Calculated properties

Task: estimate the DFT (r2SCAN) result for vacancy-compensated Li-substituted B1-ZnO (dopant cation fraction 8.33%, 4.17% of O sites empty) (stress-free, Zn$_{44}$Li$_{4}$O$_{46}$ SQS supercell, one configuration) (remark: not checked against measurements).
Answer: lattice parameter a 4.260 Å

Q: What does ωB97M-V/SMD//B3LYP-D4 give for TS1 (Si(OSiH$_{3}$)(OH)$_{2}$-OSiH$_{3}$ + H$_{3}$PO$_{4}$, Si–O cleavage, SiO$_{2}$ cluster model, aq.) (no further explicit waters, etchant at 1 mol/L, associative path; at this point: Si-O forms and H transfer)?
A: The Wiberg index of the scissile Si–O bond to the leaving group is 0.52, the partial charge on the central Si from IAO population analysis is 1.88 e, the partial charge on the leaving oxygen from intrinsic atomic orbital analysis is -0.86 e and the Wiberg bond order of the Si–O bond being formed is 0.46.

Q: What does DFT (r2SCAN) give for an O atom (bonded to 1 In, 1 Ga and 1 Zn; 2.64 Å from the defect) at an O vacancy (charge 0; the missing O was bonded to 1 In, 1 Ga and 1 Zn; nearest metals Ga at 1.4 Å, Zn at 1.6 Å, In at 2.1 Å, Zn at 3.3 Å and Zn at 3.4 Å) in amorphous multicomponent oxide with In, Ga and Zn cations in a mole ratio of 5:1:3 (remark: not checked against measurements; a learned potential made the glass; with the core hole its sign may differ)?
A: The initial-state ΔBE(O 1s) vs. the O mean in the defect-free film is -0.16 eV and the initial-state O 1s core-level binding energy shift relative to the same atom in the defect-free structure is 0.08 eV.

Q: What does HSE06 on r2SCAN geometries give for an O atom (bonded to 3 In; to 4 In without the defect; 3.61 Å from the defect) at an O vacancy holding one H (charge +1; as H on metal; the missing O was bonded to 3 In; nearest metals In at 2.1 Å, In at 2.2 Å, In at 2.3 Å, In at 3.1 Å and In at 3.2 Å) in amorphous In2O3 (remark: such values missed their lab check; a learned potential made the glass)?
A: The ¹⁷O quadrupole coupling C_Q (eQV_zz/h) is -3.43 MHz.

Q: What does hybrid DFT (HSE06) give for Ni on Ba's site in rhombohedral BaTiO3 in R3m?
A: The distance between Ni and its nearest neighbor O in the -1 charge state is 2.06 Å, the off-center displacement of Ni (charge state -1) is 1.43 Å, the distance between Ni and its nearest neighbor O in the -2 charge state is 2.05 Å and the off-center displacement of Ni (charge state -2) is 1.41 Å.

Q: What does HSE06 on r2SCAN geometries give for a Zn atom (bonded to 4 O at 1.95 to 2.16 Å) in amorphous In-Ga-Zn oxide (In:Ga:Zn = 1:3:6) (defect-free, quenched sample 5) (remark: such values missed their lab check; a learned potential made the glass)?
A: The ⁶⁷Zn quadrupole coupling constant (C_Q) is 23.1 MHz.

Q: What does harmonic transition-state theory on optB88-vdW//rev-vdW-DF2 give for *(CH₃)₂NNH₂ → *CH₃N(CH₂)NH₂ + *H on CO*-precovered Rh(111), 9.9 CO* nm⁻² (periodic surface cell of 1.01 square nanometres) (remark: the same calculation in rev-vdW-DF2 missed its lab check on clean surfaces' barriers; the layer rearranges into a higher form than its reference, and a lower one may exist; any barrier to entering the layer is left out; may be too fast, as any rise to the separated fragments isn't counted)?
A: The log10 of the probability of reaction per impinging gas molecule at 300 °C, provided the layer does not block it is 0.0.

Task: estimate the r2SCAN on r2SCAN+rVV10 geometries result for a freestanding Hf$_{0.5}$Zr$_{0.5}$O$_{2}$ membrane with (001) faces and 6 cation layers, derived from the tetragonal P42/nmc polymorph (orientation referred to a 3.6 Å × 3.6 Å × 5.2 Å cell, cation planes alternately Hf and Zr, 2 surface O replaced 1:1 with NH per 26 Å² on each face) (remark: not checked against measurements; the bare film is only metastable; it may have no barrier to the lower form; only metastable).
Answer: ΔE$_{rxn}$ of the bare slab with NH$_{3}$, evolving H$_{2}$O, per O exchanged for NH (negative if exothermic) 1.177 eV

Q: What does HSE06 on r2SCAN geometries give for cubic ZnS (F-43m) with Al at 6.25% of the Zn positions and a dopant density of 1.6 × 10²¹ /cm³ (periodic charge-neutral doping, pristine r2SCAN lattice constants, SOC not included) (remark: this method missed its lab check)?
A: The calculated carrier-induced bandgap shift at matched electron density (undoped host, uniform neutralising background) is -0.174 eV.

Q: What does r2SCAN ΔSCF give for amorphous InGaZnO4 (cooled at 3 K/ps) (defect-free) (remark: such values missed their lab check; a learned potential made the glass)?
A: The change in the average core-level binding-energy difference O 1s minus In 3d from crystalline In$_{2}$O$_{3}$, maximum among 8 quenched samples is 0.20 eV, the 1 × standard deviation of the change in the average binding-energy difference, O 1s minus In 3d, over 8 melt-quenched models is 0.06 eV, the Δ⟨BE(O 1s) − BE(Zn 2p)⟩ vs crystalline ZnO, mean of 8 quenched samples is -0.33 eV, the ΔΔE_B(O 1s − Zn 2p), atom-averaged, relative to crystalline ZnO, lowest of 8 quenched samples is -0.45 eV, the change in the average core-level binding-energy difference O 1s minus Zn 2p from crystalline ZnO, maximum among 8 quenched samples is -0.17 eV and the 1 × standard deviation of the change in the average binding-energy difference, O 1s minus Zn 2p, over 8 melt-quenched models is 0.09 eV.

Q: What does LAK on r2SCAN geometries give for AlAs (F-43m) with Zn on 1.56% of the Al sites (3.4×10²⁰ cm⁻³) (periodic array of neutral dopants, at the undoped r2SCAN lattice, no spin-orbit coupling) (remark: the same calculation in HSE06 missed its lab check)?
A: The calculated energy gap change due to doping, between the band edges of host character is -0.058 eV.

Task: estimate the r2SCAN+rVV10 on rev-vdW-DF2 geometries result for an ordered monolayer of the carboxylic acid C8H8O2 (R-COOH → RCOO* + ½ H2, R = benzyl) on (111) face of bare aluminum (molecules packed at 4.84 per nm², 2 to a cell) (remark: not checked against measurements; a thicker slab binds a little more weakly).
Answer: grafting energy per molecule from the vapour onto the ungrafted surface (favourable when negative) -2.16 eV

Task: estimate the rev-vdW-DF2 result for the dissociation of adsorbed HF into adsorbed F and H on Al-terminated Ni$_{2}$Al$_{3}$(10-11) (remark: not checked against measurements).
Answer: ΔE$_{r}$ (each adsorbed species calculated separately) -2.16 eV

Q: What does optB86b-vdW give for a two-layer PtSSe on PtS$_{2}$ heterostructure in the AbC CaB stacking, with Se-Pt-S sequence from the bottom in the top layer (stacking listed bottom to top, anions in uppercase, layers strained to a common in-plane lattice constant) (remark: not checked against measurements; sensitive to the choice of valence shells)?
A: The relative energy with respect to AbC AbC stacking is 107.98 meV per unit cell and the perpendicular distance between facing atomic planes of neighbouring layers is 3.665 Å.

Task: estimate the rev-vdW-DF2 result for SiHCl$_{3}$ on Ni-terminated δ-Ni$_{2}$Si(100) (b < a < c setting) with 5.7 CO nm⁻² preadsorbed (surface cell area 1.05 nm²) (remark: the layer rearranges into a higher form than its reference, and a lower one may exist; it may split as it lands).
Answer: minimum adsorbate–surface Si–Ni distance 2.26 Å, minimum adsorbate–surface H–Ni distance 1.50 Å, longest chlorine-silicon bond length in the adsorbate 2.10 Å and Si–H bond length in the adsorbate 1.81 Å

Task: estimate the DFT (r2SCAN) result for an O atom (bonded to 2 In and 1 Ga; 3.05 Å from the defect) at an O vacancy holding two H (charge +2; as one H on metal and a hydroxyl; the missing O was bonded to 4 In; nearest metals In at 2.1 Å, In at 2.2 Å, In at 2.5 Å, In at 2.6 Å and Ga at 3.6 Å) in amorphous In-Ga-O with In:Ga = 2:1 (remark: such values missed their lab check; a learned potential made the glass).
Answer: ¹⁷O quadrupole coupling C_Q (eQV_zz/h) -4.28 MHz and quadrupolar asymmetry parameter η$_{Q}$ 0.86

Task: estimate the hybrid DFT (HSE06) result for a near-interface H interstitial at coherently strained Al$_{0.5}$Ga$_{0.5}$N on GaN(0001) (0.1 Å into the Al0.5Ga0.5N from interface 2, the N face, (000-1), of GaN against Al0.5Ga0.5N, bonded to 1 Ga + 1 N at charge +1, bonded to 2 Al + 1 Ga at charge -1) (remark: one site in one model).
Answer: total spin moment in charge state 0 1 μ_B, q$_{IAO}$(H), charge state 0 0.04 e and largest atomic Hirshfeld spin population, on H, charge state 0 0.35 μ_B

Q: What does optB88-vdW//rev-vdW-DF2 give for RuF₅* + H* → RuF₄* + HF* over Ru(0001) at an H precoverage of 11.8 per nm² (periodic surface cell of 1.02 square nanometres) (remark: the same calculation in rev-vdW-DF2 missed its lab check on clean surfaces' barriers; only an estimate, as no saddle converged; the clean surface's value is doubtful)?
A: The ΔE$_{a}$,app (covered − clean), with gas-phase reference states is 1.57 eV.

Q: What does PBEsol ΔSCF on r2SCAN+rVV10 geometries give for an N atom (in C8H20N2OTa; bonded to 2 C and Ta) of the adsorbed product of the step O-Ta(NtBu)(NEt2)2* + H2O → O-Ta(NtBu)(NEt2)(OH)* + HNEt2 (earlier: Ta(NtBu)(NEt2)3 binds at O-H and loses NEt2 as HNEt2) on hydroxylated monoclinic HfO2(-111), with 2.3 terminal OH and 2.3 bridging OH per nm² (coverage 0.76 per nm²) (remark: not checked against measurements; the product may have lower forms)?
A: The N 1s chemical shift referenced to N bonded to 2 C and Ta in gaseous tert-butylimidotris(diethylamido)tantalum is 0.35 eV.

Task: estimate the HISS result for interstitial Ga near the a-SiO$_{2}$/a-InGaZnO$_{4}$ interface (model 2) (2.3 Å from interface 2 in a-SiO$_{2}$, bonded to 4 O for q = +3 and to 1 O for q = +1) (remark: one site in one model; a metastable level in HSE06; its depth differs with its charge; the same calculation in HSE06 missed its lab check).
Answer: +2/+1 trap level above the valence band edge of amorphous InGaZnO$_{4}$ 2.23 eV

Q: What does transition-state theory on r2SCAN+rVV10 give for one H2 molecule in amorphous Zr2Al2O7 (at one cell's bottleneck, centred 1.78 Å from the nearest atom of the undisturbed glass, closest contact H to O 1.82 Å) (remark: not checked against measurements; a learned potential made the glass; for the intact gas, which may also react with the glass; the gas only turns or shifts at the saddle; uncertain by an order of magnitude or more; a real film may be far more permeable)?
A: The log10 of that cell's dilute-gas permeability in mol/(m s Pa) at 25 °C is -55.2, the log10 of that cell's dilute-gas permeability in mol/(m s Pa) at 200 °C is -39.9 and the log10 of that cell's dilute-gas permeability in mol/(m s Pa) at 400 °C is -32.2.

Task: estimate the DFT (r2SCAN) result for N on O's site in theta-Al2O3 in C2/m (on the O site with 3 Al neighbours at a mean 1.79 Å, net spin 1 μB at charge 0 and 0 μB at charge -1, in a metastable form at charge -1) (remark: such values missed their lab check).
Answer: emission linewidth at 0 K for electron capture by the 0 charge state 0.74 eV and emission linewidth at 0 K for hole capture by the -1 charge state 0.71 eV

Task: estimate the DFT (r2SCAN) result for a Pd-for-Ge substitution (PdGe) in rutile GeO$_{2}$ (lowest formation energy configuration for each q) (remark: the supercell may bias an open shell's anisotropy; not checked against measurements).
Answer: biaxial strain coefficient of the formation energy ((001) plane, tensile strain positive) in charge state -1, Fermi energy at the valence-band maximum -198 meV/% and strain coefficient of the formation energy for uniaxial stress along [100], tension positive, charge state q = -1, E$_{F}$ = VBM -52 meV/%

Q: What does collision-limit rate theory on ωB97M-V//ωB97X-D3(BJ) give for the gas-phase ligand exchange GaH2(CH3) + BH3 → GaH3 + BH2CH3 (remark: not checked against measurements; no saddle was found, and the real rate may be far lower; the pair may be trapped as a complex)?
A: The upper-bound log₁₀[k$_{∞}$(100 °C)/(cm³ molec⁻¹ s⁻¹)] is -9.2, the upper-bound log₁₀[k$_{∞}$(200 °C)/(cm³ molec⁻¹ s⁻¹)] is -9.1, the upper-bound log₁₀[k$_{∞}$(300 °C)/(cm³ molec⁻¹ s⁻¹)] is -9.1 and the upper-bound log₁₀[k$_{∞}$(400 °C)/(cm³ molec⁻¹ s⁻¹)] is -9.1.